Relaxed structures from a DFT study of interstitial O near the interface of amorphous HfO2 on amorphous Al2O3

They can include metastable forms and reference structures, such as a clean host or a free molecule. Learned potentials proposed many of the starting structures, and made any amorphous part.

A periodic cell (Al104Hf80O317, charge -1, net moment 1 μB), relaxed in HSE06:
501
Lattice="11 11 0 -11 11 0 0 0 23.3476" pbc="T T T"
Al 0.981 1.14 0.043
Al 1.641 13.077 0.018
O 3.042 14.199 0.011
Al -3.402 16.732 0.006
Al -3.392 5.458 0.136
O 0.707 4.587 0.169
Hf -0.262 6.632 0.208
O -5.403 8.504 0.162
O 0.772 15.732 0.188
O 2.413 11.537 0.387
Hf -6.146 13.34 0.426
Hf -0.253 17.62 0.411
Hf 4.796 13.234 0.455
O -1.258 2.886 0.625
O 3.683 5.651 0.622
O 6.683 7.197 0.615
Hf 1.225 9.853 0.583
O -8.704 10.96 0.593
O -1.248 14.059 0.616
O 4.027 16.816 0.657
Hf 8.179 12.724 0.81
Hf -2.792 12.781 0.794
O -4.267 6.905 0.98
Hf 4.413 10.083 1.048
Hf -3.445 8.924 1.119
Hf 7.726 8.889 1.121
O -1.593 7.935 1.197
O -7.741 8.439 1.241
Hf -6.59 10.179 1.156
O -1.6 18.889 1.311
O 1.062 7.929 1.395
O -2.701 10.865 1.41
O 4.187 7.966 1.451
O 8.45 10.857 1.451
O 0.832 19.073 1.52
O 1.045 1.945 1.632
O -3.584 16.059 1.639
O 1.161 13.207 1.739
O -3.583 4.828 1.785
Hf 5.296 5.9 1.935
O -6.761 12.236 1.927
O 5.044 14.614 1.94
O -5.937 14.823 1.933
O 6.101 9.804 2.027
O 4.384 12.02 2.016
O -0.895 5.526 2.1
O -0.902 16.6 2.097
Hf 0.072 3.766 2.198
O -4.963 9.88 2.307
O 0.272 10.261 2.283
Hf 0.024 14.855 2.277
Hf 5.264 16.608 2.273
O 2.837 9.993 2.357
O 6.977 12.737 2.548
O -4.022 12.766 2.527
Hf 2.4 11.982 2.802
Hf -0.52 8.477 2.939
Hf -8.694 11.842 2.916
O -7.62 10.159 3.031
O 1.633 4.402 3.125
Hf 2.708 8.032 3.134
O 1.62 15.606 3.081
Hf -0.551 19.529 3.131
O -2.709 9.092 3.202
O 8.293 9.095 3.233
O 3.693 17.625 3.265
Hf 2.57 19.312 3.283
O 0.664 21.213 3.253
O 3.771 6.363 3.368
Hf -2.643 16.313 3.4
Hf -2.502 5.256 3.461
Hf 7.315 10.918 3.483
Hf -3.671 10.964 3.52
O -4.48 17.496 3.547
O -1.445 3.434 3.586
O -1.465 14.527 3.614
O -4.401 6.466 3.651
Hf -5.656 13.706 3.659
Hf 5.451 13.679 3.739
O 1.008 7.363 3.896
O 0.925 18.36 3.992
O -1.603 7.037 4.132
O 3.6 12.982 4.149
O -7.396 12.878 4.212
O 4.648 15.564 4.233
O -1.688 18.02 4.169
O 9.011 11.558 4.409
O -1.961 11.666 4.422
O -3.926 14.944 4.353
O 7.087 14.909 4.442
O 1.356 11.993 4.475
O -9.698 12.289 4.584
O -6.447 15.319 4.585
Hf 2.645 16.298 4.606
Hf 2.649 5.141 4.664
Hf 7.427 7.949 4.805
Hf -3.442 7.96 4.815
O 3.285 8.817 4.803
O -0.319 9.25 4.879
O 6.356 9.784 4.866
O -4.487 12.53 5.061
O 6.546 12.463 5.081
Hf -2.573 13.546 5.103
Hf 8.508 13.46 5.106
O -7.787 8.501 5.167
O -4.314 9.85 5.223
O -0.533 20.088 5.16
Hf 10.892 11.05 5.282
Hf -0.188 11.146 5.425
O 2.01 14.59 5.557
O 2.029 3.559 5.691
Hf -5.193 5.594 5.682
O -3.16 6.01 5.726
Hf -5.288 16.561 5.728
O -3.263 16.995 5.72
Hf -0.34 7.246 5.917
O -5.167 7.603 5.934
O 5.686 7.574 5.868
O -0.867 5.029 5.989
Hf -0.333 18.191 5.98
O 1.393 6.061 6.089
Hf 4.662 9.322 6.07
O -6.764 11.264 6.126
O 4.213 11.32 6.092
Hf 2.682 12.693 6.115
O -0.89 16.087 6.071
O 1.414 17.043 6.088
O -0.706 1.996 6.154
Hf -6.313 9.291 6.159
Hf -8.328 12.647 6.158
O -0.669 13.131 6.184
O -2.263 8.45 6.33
O 8.36 8.488 6.418
O 3.825 5.879 6.534
O 3.892 16.813 6.472
O -9.55 10.953 6.718
O 1.446 11.066 6.791
O -2.832 3.174 6.929
O 4.499 13.895 6.875
O -2.87 14.218 6.945
Hf 0.675 4.168 7.029
O -6.549 13.865 7.011
Hf 0.685 15.154 6.995
O 0.992 8.279 7.231
Hf -5.318 12.255 7.231
Hf 5.706 12.254 7.202
O -1.08 10.659 7.333
O 1.015 19.202 7.305
Hf -2.447 5.108 7.448
Hf -3.081 9.854 7.428
O 9.921 10.611 7.391
O -3.237 11.857 7.422
O 7.765 11.853 7.454
Hf -2.497 16.165 7.473
O -4.612 5.056 7.551
Hf 7.956 9.867 7.646
O -4.671 16.064 7.601
Hf 2.552 6.967 7.72
O 5.887 10.162 7.734
Hf 2.619 17.961 7.679
O 1.598 2.395 7.848
O -1.158 6.786 7.816
O -5.112 10.167 7.822
O 1.679 13.461 7.812
O -1.276 17.9 7.842
O -7.226 8.688 7.919
O 3.714 8.712 7.853
Hf -1.497 1.758 8.053
Hf -1.544 12.819 8.067
Hf 0.666 9.98 8.31
Hf 0.67 20.941 8.305
O -0.87 3.792 8.394
O 1.542 5.323 8.434
O -0.871 14.828 8.408
O 1.563 16.335 8.403
Hf 4.964 15.079 8.592
O -7.116 11.836 8.683
O 3.921 11.849 8.677
Hf -6.061 15.053 8.671
O 6.041 13.377 8.905
O -4.961 13.348 8.968
O -2.631 9.194 9.232
O 4.134 5.908 9.341
O 0.023 11.841 9.334
O 4.182 16.909 9.295
O 0.028 0.796 9.365
O 8.438 9.241 9.421
Hf 4.308 9.957 9.426
O -2.564 5.481 9.494
Hf -6.69 9.978 9.477
O -2.577 16.499 9.523
Hf -8.795 12.674 9.648
Hf 2.232 12.682 9.625
O 3.271 14.506 9.642
O 3.225 3.514 9.701
O -8.858 10.35 9.721
O 2.146 10.375 9.705
Hf -1.513 7.318 9.763
Hf -1.521 18.333 9.841
O 2.213 7.309 9.915
O 0.011 8.719 9.857
O 2.3 18.291 9.937
O 0.049 19.667 9.877
O -2.078 2.164 9.969
O -5.199 8.473 10.047
O 5.797 8.475 10.02
O -2.091 13.195 9.969
Hf 2.199 5.218 10.319
Hf 2.264 16.204 10.274
O 5.875 10.953 10.445
O 0.829 3.729 10.543
Hf -1.392 4.04 10.493
O -5.136 10.952 10.502
Hf -1.383 15.069 10.507
O 0.869 14.771 10.561
Hf 5.569 12.905 10.837
O -5.365 14.993 10.804
O 5.651 14.992 10.757
Hf -6.459 7.162 10.873
Hf 4.551 7.152 10.882
Hf -5.43 12.896 10.9
O -0.423 6.031 10.951
Hf -3.69 9.585 10.998
O -0.452 17.03 11.008
Hf 7.267 9.581 11.084
O -7.36 8.972 11.249
O 3.624 8.969 11.212
Hf -0.8 0.839 11.285
Hf 1.513 8.886 11.311
Hf -0.787 11.861 11.278
O -7.308 12.47 11.274
O 3.696 12.506 11.261
Hf 1.533 19.888 11.335
O -2.574 7.85 11.418
O -2.591 18.846 11.5
O 1.27 1.418 11.615
O 1.288 12.439 11.587
O -2.717 11.272 11.725
O 8.266 11.251 11.752
O -2.741 4.417 12.006
Al -4.466 4.755 12.023
O 3.216 5.975 11.998
O -4.834 6.491 11.998
O 6.161 6.501 12.004
O -2.726 15.437 12.027
Al -4.448 15.763 12.046
O 3.241 16.913 12.001
O -0.829 2.705 12.104
O -0.003 10.115 12.081
O -0.815 13.721 12.08
O -0.019 21.086 12.084
Al 0.874 3.16 12.23
Al 0.886 14.173 12.238
O 6.468 13.025 12.646
Al -0.247 6.26 12.717
Al 2.729 12.191 12.745
O -4.533 13.058 12.695
O 1.106 7.451 12.79
Al -8.278 12.183 12.76
Al -0.24 17.251 12.764
O 1.129 18.421 12.807
Al -3.467 7.317 12.913
O -4.086 9.073 12.947
O 6.857 9.059 13.004
Al -3.491 18.302 12.976
O 0.675 4.779 13.061
O 0.642 15.752 13.13
O -8.878 10.412 13.205
O 2.103 10.483 13.273
Al -2.876 12.316 13.297
Al 8.12 12.284 13.303
O 2.242 2.898 13.354
O 2.219 13.871 13.396
O -1.918 6.303 13.507
Al 2.722 6.612 13.612
O 4.245 11.599 13.631
O 9.83 11.709 13.643
O -1.155 11.754 13.641
O -1.911 17.308 13.58
Al 2.739 17.561 13.611
O -6.781 11.621 13.687
O -4.42 4.537 13.804
O -4.381 15.642 13.836
Al 0.33 21.633 13.849
Al -2.628 4.499 13.926
Al 0.317 10.664 13.873
O -7.462 8.142 13.963
O 3.497 8.208 13.989
Al -2.605 15.538 13.974
Al 5.637 12.488 14.13
Al -5.373 12.501 14.197
O -2.381 2.762 14.262
Al -7.437 9.967 14.263
Al 3.563 10.017 14.292
O -2.361 13.803 14.265
O 4.372 5.888 14.414
O -3.964 11.432 14.476
O 7.017 11.418 14.496
O 4.383 16.811 14.471
Al -4.172 9.668 14.62
Al 1.532 4.069 14.672
O -4.239 7.278 14.683
O 6.743 7.294 14.744
Al 6.821 9.651 14.675
Al 1.503 15.066 14.714
O 0.868 1.162 14.845
Al -0.782 2.078 14.875
Al -0.802 13.106 14.933
Al -6.1 7.486 14.975
Al 4.857 7.537 15
O 0.82 12.175 14.961
O 1.955 5.825 15.053
Al 5.401 15.542 15.096
Al -5.617 15.643 15.078
O 1.962 16.814 15.074
O -5.829 9.437 15.237
O -0.223 9.617 15.191
O -0.216 20.606 15.19
O -0.179 3.778 15.279
O 5.159 9.456 15.287
O -5.75 13.851 15.271
O 5.256 13.705 15.354
O -0.183 14.805 15.398
O 8.21 9.136 15.644
O -2.806 9.152 15.619
O -2.573 5.141 15.748
O -8.001 10.713 15.784
O 3.089 10.829 15.825
O -2.573 16.181 15.847
Al -2.82 7.278 15.853
Al -2.818 18.266 15.906
O 2.383 3.157 15.971
Al -8.821 12.309 16.017
O 2.39 14.162 16.005
Al 2.151 12.337 16.088
O -1.06 7.064 16.158
O -1.046 18.072 16.242
O -1.451 12.188 16.297
O 9.651 12.158 16.286
Al -0.789 5.141 16.37
Al -1.729 10.395 16.358
Al 9.325 10.367 16.352
Al 0.008 8.441 16.481
Al -0.743 16.192 16.502
Al 0.05 19.437 16.479
O -6.727 7.327 16.644
O 4.195 7.302 16.643
Al 2.271 6.265 16.794
O 5.9 15.86 16.799
O -5.223 15.95 16.836
Al 2.346 17.279 16.794
Al -6.679 10.297 16.989
O -5.714 11.721 17.004
Al -5.509 13.394 17.017
Al 4.252 10.266 17.095
Al 5.546 13.258 17.105
O 1.635 18.954 17.095
O 1.568 7.926 17.169
Al -3.354 4.546 17.278
O 0.672 5.521 17.267
O 7.268 13.747 17.311
O -3.771 13.869 17.309
Al -3.504 15.697 17.311
O -3.671 7.12 17.43
O 0.768 16.586 17.378
O 5.39 11.576 17.463
Al 8.547 12.586 17.55
O -3.713 18.106 17.48
O -0.648 9.724 17.621
O -3.024 10.933 17.629
O 8.019 10.92 17.604
Al -2.568 12.622 17.559
O -0.598 20.7 17.636
O -8.6 12.527 17.725
Al 2.541 3.352 17.791
Al 5.512 7.509 17.789
Al -5.407 7.588 17.767
O 2.455 12.539 17.799
Al 2.623 14.371 17.787
O -1.447 4.256 17.877
O 3.096 5.161 17.915
O 3.217 16.162 17.877
O 5.396 9.224 18.044
O -5.476 9.326 18.033
O -6.601 14.131 18.148
O -1.283 15.444 18.053
O 4.452 14.111 18.172
O -8.042 10.12 18.263
O 2.84 10.101 18.283
Al 4.917 15.863 18.368
Al 4.764 4.851 18.476
Al 6.723 10.284 18.599
Al 2.062 19.703 18.621
Al 1.975 8.677 18.719
Al -4.08 10.162 18.782
O 1.073 3.546 18.861
Al 0.121 5.068 18.915
O -3.429 4.969 19.042
O 1.254 14.59 18.971
Al 0.246 16.061 19.034
O -1.831 1.918 19.135
O -5.609 6.468 19.078
O -1.854 13.049 19.089
O -3.411 16.082 19.059
O 5.219 6.479 19.156
O -1.306 6.584 19.247
Al -3.044 6.837 19.177
Al -0.367 10.407 19.258
Al 2.6 11.58 19.329
Al -8.37 11.662 19.26
Al -3.072 17.969 19.257
Al -0.3 21.391 19.259
O 7.537 8.866 19.439
O -3.23 8.744 19.46
Al -2.163 3.713 19.567
O -10.188 11.687 19.633
O 0.774 11.697 19.643
Al -2.133 14.845 19.559
O -1.361 17.912 19.555
O 0.508 8.943 19.7
O 0.682 19.984 19.717
O -7.908 7.924 19.787
O 1.031 6.277 19.922
O 2.932 8.018 20.011
O -4.259 11.522 20.017
O 6.676 11.402 20.104
O 1.08 17.281 20.126
Al 0.843 2.434 20.245
O 5.19 15.326 20.236
Al -0.232 7.447 20.299
O -8.355 13.202 20.265
Al 0.89 13.42 20.261
O -5.906 15.372 20.346
O 9.435 10.623 20.439
O -1.67 10.729 20.361
O -7.196 10.924 20.438
O 2.672 13.102 20.378
Al 8.288 12.149 20.533
Al -2.704 12.295 20.51
Al -0.083 18.567 20.471
O -0.684 3.954 20.605
O 3.715 10.75 20.581
O -0.659 15.098 20.599
Al -6.996 9.152 20.695
O 7.788 13.902 20.785
O -3.143 14.054 20.817
Al 3.77 14.35 20.786
Al -5.25 5.971 20.853
Al 5.592 6.072 20.947
Al 2.498 6.473 20.869
O -3.736 6.881 20.918
Al 2.69 17.502 20.909
O -5.312 9.467 20.976
O -3.863 17.979 20.956
Al -3.821 8.603 21.131
Al 7.139 8.72 21.133
Al -7.306 14.29 21.072
O 2.721 4.769 21.237
Al 3.877 8.998 21.152
Al -5.648 11.374 21.22
Al 5.276 11.285 21.267
O 2.867 15.75 21.374
O -6.58 6.88 21.548
O 5.575 9.396 21.458
O -5.89 13.214 21.485
O 4.966 13.25 21.57
Al 6.378 14.397 21.587
Al -4.616 14.488 21.552
O 4.262 7.044 21.716
O -0.622 7.647 21.948
O 0.504 2.269 22.063
Al -1.66 10.434 22.106
O 0.556 13.489 22.052
Al 9.491 10.416 22.192
O -0.101 19.066 22.19
O -4.619 4.992 22.308
O -7.727 9.071 22.282
O 8.557 11.924 22.316
O -2.458 12.003 22.294
O -4.691 16.071 22.344
Al -0.608 14.916 22.446
Al -0.622 3.756 22.47
O 8.191 9.231 22.476
O -2.925 9.266 22.479
O 1.846 6.675 22.588
O -0.084 10.42 22.715
O 2.113 17.817 22.696
O 3.116 9.1 22.85
O -1.706 16.506 22.78
O -1.75 5.253 22.858
Al 2.442 4.783 23.021
O -5.74 11.333 23.048
O -7.753 14.151 22.955
O 0.049 21.633 22.974
O 5.289 11.326 23.065
Al -6.982 7.492 23.192
Al 2.601 16.013 23.153
Al 3.403 7.299 23.312
O 6.694 13.697 23.278
O -4.238 13.772 23.262
Hf 1.537 20.113 23.274

A periodic cell (Al104Hf80O317, charge -2), relaxed in HSE06:
501
Lattice="11 11 0 -11 11 0 0 0 23.3476" pbc="T T T"
O 3.01 14.087 0.043
Al 1.025 1.177 0.05
Al -3.288 5.533 0.073
Hf -0.505 6.635 0.095
Al 3.154 7.349 0.149
Al 1.635 12.91 0.092
O 0.664 4.572 0.169
O 0.761 15.603 0.178
Hf -0.193 17.506 0.249
Hf 1.459 20.159 0.302
Hf -6.16 13.335 0.409
O -5.419 8.324 0.461
Hf 4.799 13.214 0.456
O -1.253 2.851 0.629
O 3.591 5.662 0.649
O -2.765 7.137 0.556
O 6.793 7.168 0.574
Hf 1.141 9.658 0.596
O -8.597 11.076 0.63
O 2.403 11.371 0.59
O -1.255 13.988 0.655
O 4 16.744 0.717
Hf 8.184 12.701 0.808
Hf -2.804 12.759 0.778
Hf -3.491 8.934 1.022
O -0.62 8.439 1.094
Hf 7.78 8.865 1.072
Hf 4.416 10.041 1.091
Hf -6.549 10.114 1.155
O -1.507 18.896 1.183
O 1.83 7.851 1.352
O 4.39 7.934 1.447
O -7.779 8.42 1.362
O -2.637 10.864 1.424
O 8.517 10.852 1.453
O 0.907 18.548 1.52
O 1.041 1.977 1.648
O -3.616 16.011 1.601
O -3.819 5.053 1.706
O 1.12 13.122 1.785
Hf 5.284 5.945 1.851
O -5.956 14.818 1.908
O -1.038 5.544 1.992
O 6.188 9.842 1.956
O -6.644 12.251 1.979
O 5.015 14.56 1.967
O -0.947 16.552 2.039
Hf 0.028 3.809 2.141
O 4.414 12.066 2.057
O -4.918 9.955 2.296
Hf 0.031 14.814 2.269
Hf 5.13 16.509 2.388
O 0.693 10.241 2.494
O 0.973 20.743 2.46
O 7.035 12.719 2.592
O -3.949 12.793 2.565
O 3.251 9.968 2.743
Hf -8.62 11.812 2.816
Hf 2.361 11.83 2.845
Hf -0.487 19.263 2.982
O 1.585 4.476 3.068
Hf -0.52 8.598 3.111
O -2.689 9.025 3.122
O -7.498 10.169 3.098
O 1.619 15.573 3.067
Hf 2.781 8.015 3.197
O 8.335 9.031 3.177
Hf -2.642 16.279 3.321
Hf -2.613 5.304 3.355
O 3.817 6.321 3.403
Hf 7.354 10.864 3.43
O 3.658 17.647 3.352
Hf 2.558 19.366 3.352
Hf -3.637 10.967 3.489
O -4.468 17.484 3.519
O -1.506 3.507 3.551
O -4.479 6.532 3.602
Hf -5.691 13.672 3.607
O -1.47 14.531 3.633
Hf 5.37 13.588 3.722
O 0.953 7.427 3.812
O -1.617 7.03 4.129
O 0.976 18.223 4.055
O -7.509 12.925 4.156
O 3.556 12.931 4.198
O 4.562 15.532 4.244
O -1.67 17.971 4.152
O 8.989 11.577 4.448
O -1.951 11.673 4.438
O 7.019 14.925 4.355
O -3.948 14.975 4.354
O -9.75 11.9 4.47
O 1.316 12.062 4.537
Hf 2.645 5.042 4.612
O -6.456 15.262 4.584
Hf 2.518 16.383 4.606
Hf 7.44 7.935 4.762
Hf -3.469 7.956 4.805
O 6.332 9.746 4.803
O -0.337 20.18 4.886
O -0.346 9.306 5.008
Hf 8.435 13.501 5.049
O 3.167 8.513 5.11
O -4.523 12.543 5.058
O 6.509 12.481 5.131
Hf -2.61 13.558 5.091
O -4.281 9.856 5.21
O -7.87 8.519 5.273
Hf 10.763 11.07 5.47
Hf -0.198 11.226 5.49
O 1.844 3.461 5.551
O 1.978 14.642 5.593
Hf -5.243 16.554 5.637
Hf -5.276 5.605 5.68
O -3.225 5.994 5.689
O -3.25 17.044 5.739
O -5.202 7.619 5.922
O 5.708 7.556 5.884
O -0.882 5.085 6.024
O 1.443 6.055 6.02
Hf -0.366 7.219 5.957
Hf -0.378 18.245 5.979
Hf 4.634 9.291 6.072
O -6.808 11.264 6.088
O 4.173 11.283 6.119
Hf -8.387 12.605 6.089
Hf 2.661 12.728 6.126
O -0.896 16.145 6.124
O -0.73 2.064 6.175
O 8.542 8.617 6.242
Hf -6.344 9.302 6.183
O -0.696 13.159 6.219
O 1.359 17.083 6.173
O -2.301 8.432 6.337
O 3.839 16.864 6.48
O 3.89 5.611 6.697
O -9.589 11.005 6.815
O 1.43 11.091 6.845
O -2.881 3.179 6.897
O -6.716 13.802 6.856
O 4.464 13.875 6.918
O -2.87 14.241 6.929
Hf 0.641 4.129 6.999
Hf 0.672 15.191 7.041
Hf 5.669 12.229 7.209
Hf -5.382 12.281 7.232
O 0.948 8.257 7.255
O 0.947 19.259 7.315
Hf -2.497 5.121 7.433
Hf -3.116 9.881 7.397
O 9.908 10.624 7.41
O -1.13 10.694 7.378
O -4.666 5.056 7.533
O 7.736 11.814 7.509
O -3.301 11.894 7.461
O -4.668 16.043 7.537
Hf -2.518 16.181 7.496
Hf 7.94 9.828 7.614
Hf 2.533 6.968 7.682
O 5.891 10.107 7.724
Hf 2.582 18.013 7.687
O 1.609 2.423 7.829
O -1.205 6.791 7.829
O -5.153 10.196 7.795
O 1.67 13.489 7.841
O -1.36 17.975 7.843
O 3.737 8.658 7.889
O -7.261 8.737 7.957
Hf -1.567 1.796 8.073
Hf -1.598 12.848 8.088
Hf 0.627 9.982 8.319
Hf -6.329 15.201 8.32
O -0.918 3.812 8.39
O 1.613 5.241 8.354
O -0.896 14.849 8.433
Hf 0.664 20.968 8.383
O 1.532 16.392 8.453
Hf 4.955 15.068 8.635
O 3.913 11.796 8.704
O -7.109 11.887 8.689
O -5.104 13.578 8.827
O 6.026 13.352 8.919
O -2.719 9.19 9.202
O 4.061 5.994 9.324
O 0.027 11.86 9.346
O 4.182 16.912 9.32
O -0.017 0.836 9.369
O 8.434 9.243 9.4
Hf 4.309 9.89 9.444
O -2.629 5.494 9.481
Hf -6.692 10.048 9.516
Hf -8.815 12.724 9.646
Hf 2.242 12.665 9.621
O -2.574 16.521 9.551
O 3.269 3.532 9.711
O 2.129 10.321 9.721
O 3.247 14.512 9.652
Hf -1.587 7.349 9.763
O 1.939 7.273 9.8
O -8.869 10.412 9.755
O -0.106 8.786 9.864
Hf -1.514 18.339 9.858
O 0.057 19.681 9.92
O -2.131 2.198 9.977
O 5.848 8.441 10.046
O -2.125 13.222 9.985
O 2.325 18.33 9.972
O -5.244 8.544 10.061
Hf 2.165 5.27 10.295
Hf 2.262 16.218 10.294
O -5.109 11.089 10.441
O 0.831 3.746 10.517
Hf -1.432 4.077 10.491
O 5.854 10.913 10.474
Hf -1.375 15.075 10.531
O 0.855 14.799 10.583
Hf -5.542 13.1 10.759
O 5.638 14.969 10.765
Hf 4.701 7.049 10.917
Hf -6.497 7.209 10.869
Hf 5.594 12.875 10.858
O -5.427 15.122 10.932
O -0.495 6.047 10.953
Hf -3.73 9.662 10.986
O -0.436 17.047 11.023
O 3.607 8.799 11.132
Hf 7.294 9.587 11.095
Hf 1.479 8.822 11.244
Hf -0.813 0.873 11.297
O -7.372 9.034 11.28
Hf -0.755 11.839 11.284
O -7.348 12.474 11.258
O 3.715 12.518 11.268
O -2.618 7.902 11.417
Hf 1.535 19.92 11.388
O -2.539 18.883 11.529
O 1.242 1.446 11.617
O 1.312 12.451 11.584
O -2.68 11.268 11.724
O 8.253 11.28 11.754
O -2.778 4.435 12.001
Al -4.504 4.773 12.026
O 3.195 6.035 11.952
O -4.864 6.508 11.98
O 3.241 16.933 12.014
O -0.845 2.747 12.088
O 6.265 6.505 12.08
O 0.035 10.111 12.087
O -0.805 13.702 12.081
O -2.67 15.462 12.084
Al -4.393 15.746 12.131
O -0.035 21.117 12.096
Al 0.863 3.192 12.216
Al 0.891 14.175 12.247
O -4.539 13.098 12.583
Al -0.277 6.273 12.716
Al -8.295 12.201 12.75
O 6.472 13.033 12.672
O 1.086 7.45 12.782
Al 2.746 12.203 12.753
Al -0.226 17.262 12.779
O 1.133 18.44 12.828
Al -3.508 7.355 12.895
O -4.148 9.11 12.926
O 0.667 4.804 13.043
O 6.896 9.079 13.02
Al -3.42 18.335 13.022
O 0.638 15.755 13.144
O -8.891 10.423 13.205
O 2.23 2.921 13.341
O 2.125 10.518 13.299
Al 8.113 12.303 13.32
Al -2.866 12.356 13.25
O 2.225 13.881 13.405
O -1.947 6.323 13.494
Al 2.716 6.641 13.59
O 4.268 11.607 13.633
O 9.828 11.74 13.641
O -1.14 11.756 13.639
O -1.875 17.34 13.626
Al 2.751 17.573 13.624
O -6.797 11.644 13.667
O -4.447 4.541 13.804
Al -2.654 4.52 13.918
Al 0.342 10.669 13.875
O -4.332 15.642 13.91
Al 0.322 21.653 13.86
O -7.461 8.161 13.96
O 3.498 8.224 13.985
Al -2.557 15.554 14.032
Al -5.381 12.56 14.079
Al 5.642 12.5 14.158
O -2.385 2.786 14.263
Al -7.429 9.989 14.254
Al 3.574 10.031 14.303
O -2.343 13.809 14.262
O 4.39 5.904 14.368
O -3.985 11.49 14.42
O 7.027 11.432 14.522
O 4.384 16.831 14.476
Al -4.186 9.731 14.591
Al 1.535 4.081 14.664
O -4.248 7.285 14.658
Al 6.832 9.662 14.692
Al 1.508 15.079 14.728
O 6.769 7.309 14.768
O 0.863 1.173 14.851
Al -0.786 2.099 14.882
Al -0.79 13.106 14.929
O 1.976 5.831 15.032
Al -6.093 7.513 14.966
Al 4.867 7.548 14.991
O 0.829 12.186 14.978
Al -5.635 15.65 15.073
Al 5.388 15.555 15.109
O 1.972 16.827 15.077
O -5.828 9.458 15.223
O -0.212 9.621 15.184
O -5.777 13.848 15.234
O -0.206 20.612 15.195
O -0.176 3.793 15.261
O 5.168 9.457 15.274
O 5.241 13.716 15.377
O -0.179 14.816 15.414
O -2.814 9.18 15.564
O -2.581 5.15 15.731
O 8.226 9.143 15.652
Al -2.832 7.305 15.826
O -7.995 10.727 15.776
O 3.106 10.843 15.832
O -2.535 16.184 15.893
Al -2.801 18.284 15.943
O 2.386 3.157 15.957
Al -8.821 12.314 16.018
O 2.406 14.173 16.013
O -1.072 7.08 16.131
Al 2.165 12.346 16.1
Al -0.799 5.157 16.349
Al -1.724 10.401 16.327
O -1.448 12.192 16.283
O 9.64 12.164 16.281
O -1.028 18.086 16.292
Al 9.331 10.373 16.36
Al 0.007 8.445 16.478
Al -0.711 16.206 16.546
Al 0.075 19.453 16.5
O -6.739 7.333 16.633
O 4.196 7.3 16.629
Al 2.276 6.275 16.779
O 5.903 15.862 16.807
O -5.252 15.972 16.821
Al 2.405 17.303 16.791
Al -6.698 10.317 17.003
Al -5.52 13.39 16.982
Al 4.244 10.287 17.121
O -5.704 11.718 17.073
Al 5.543 13.268 17.129
O 1.658 18.965 17.121
O 0.67 5.532 17.227
O 1.57 7.934 17.159
O -3.786 13.885 17.245
Al -3.344 4.538 17.259
O 7.265 13.746 17.293
Al -3.553 15.712 17.293
O -3.692 7.143 17.399
O 0.833 16.588 17.374
O 5.393 11.586 17.474
Al -2.599 12.626 17.509
Al 8.53 12.578 17.545
O -3.721 18.103 17.494
O -0.665 9.728 17.604
O -3.047 10.939 17.571
O 8.014 10.911 17.606
O -0.594 20.716 17.635
O -8.565 12.519 17.722
Al 2.564 3.345 17.772
O -1.445 4.243 17.847
Al 5.502 7.51 17.794
Al -5.421 7.602 17.764
O 2.509 12.544 17.804
Al 2.668 14.378 17.791
O 3.091 5.164 17.895
O 3.268 16.165 17.865
O 5.395 9.228 18.034
O -5.498 9.33 18.009
O -6.588 14.144 18.124
O -1.173 15.458 18.12
O 4.482 14.118 18.244
O -8.045 10.123 18.266
O 2.832 10.107 18.281
Al 4.961 15.881 18.403
Al 4.744 4.858 18.487
Al 6.725 10.274 18.615
Al 1.983 8.675 18.719
Al -4.109 10.188 18.721
Al 2.086 19.702 18.661
O 1.094 3.539 18.803
Al 0.14 5.051 18.871
O -3.428 4.971 19.012
O -1.912 13.042 19.043
O 1.349 14.586 19.002
Al 0.342 16.029 19.019
O -3.371 16.066 19.026
O -1.863 1.917 19.127
O -5.613 6.506 19.093
Al -3.063 6.851 19.145
O 5.211 6.479 19.162
O -1.324 6.59 19.16
Al -0.361 10.426 19.233
Al -8.37 11.646 19.277
Al 2.603 11.575 19.349
Al -3.087 17.954 19.282
Al -0.295 21.395 19.258
O -3.264 8.778 19.412
O 7.522 8.856 19.451
Al -2.161 3.712 19.553
O -10.194 11.702 19.603
O 0.771 11.72 19.613
Al -2.097 14.822 19.553
O -1.395 17.956 19.646
O 0.504 8.953 19.67
O 0.675 19.984 19.703
O 1.021 6.282 19.87
O 3.054 18.918 19.876
O 2.928 8.017 20.01
O -4.288 11.48 20.022
O 6.676 11.392 20.114
Al 0.835 2.45 20.205
Al -0.256 7.447 20.216
O -8.358 13.199 20.25
O 1.059 17.247 20.163
O -1.671 10.744 20.326
Al 0.896 13.429 20.308
O -5.943 15.374 20.348
O 5.229 15.37 20.258
O 9.457 10.643 20.447
O 2.687 13.067 20.411
O -0.629 3.888 20.539
O -7.257 10.86 20.513
Al 8.277 12.157 20.539
Al -2.731 12.29 20.482
Al -0.066 18.586 20.496
O 3.723 10.717 20.586
O -0.591 14.899 20.616
Al 3.822 14.314 20.721
O 7.802 13.927 20.802
O -3.178 14.057 20.78
Al -5.258 6.028 20.89
Al 2.462 6.485 20.888
O -3.732 6.919 20.881
Al -7.057 9.088 20.89
Al 5.517 6.088 20.994
Al 2.673 17.456 20.968
O -3.906 17.956 20.966
Al -3.796 8.648 21.094
Al 7.139 8.702 21.146
O -5.356 9.42 21.087
Al -7.338 14.291 21.086
O 2.675 4.763 21.235
Al 3.878 8.945 21.208
Al -5.678 11.329 21.234
Al 5.271 11.261 21.282
O 2.916 15.688 21.374
O 5.581 9.378 21.488
O -5.921 13.193 21.477
Al -4.648 14.478 21.53
O -6.596 6.922 21.617
O 5.013 13.263 21.558
Al 6.404 14.449 21.629
O 4.175 7.036 21.764
O -0.786 7.654 21.818
O 0.522 2.25 22.045
Al -1.598 10.48 22.075
O 0.585 13.359 22.111
Al 9.534 10.435 22.198
O -0.036 19.076 22.222
O -4.604 5.07 22.333
O 8.561 11.925 22.315
O -2.41 12.05 22.261
Al -0.599 3.691 22.431
O 8.229 9.242 22.444
O -2.957 9.409 22.437
O -4.751 16.05 22.36
O 1.699 6.675 22.526
O -7.82 9.042 22.475
Al -0.6 14.762 22.467
O -1.736 5.083 22.698
O -0.013 10.488 22.67
O -1.722 16.352 22.711
O 2.097 17.657 22.712
O 3.107 9.122 22.871
Al 2.386 4.798 23.019
O -7.782 14.153 22.957
O 0.071 21.669 23.044
O -5.721 11.307 23.063
O 5.252 11.326 23.078
O -4.258 13.751 23.242
Al 2.594 15.899 23.158
Al -7.044 7.441 23.301
O 6.703 13.726 23.31
Al -3.386 16.663 23.31
